Calculated properties

At the HSE06-D3(BJ)//r2SCAN+rVV10 with a CCSD(T) cluster correction level, the etch step (*O)3ZrF + HCl(g) → (*O)2ZrClF···*OH (HCl adding across the Zr-O back bond; Zr in place of the reacting Si atom) on α-cristobalite SiO₂(101) surface with 4.9 single silanols/nm² (1.63 nm² cell) (remark: r2SCAN+rVV10 missed its lab check on barriers) shows a transition state energy ETS referenced to the free reactants of -0.12 eV and a ΔE‡_rev of 0.54 eV.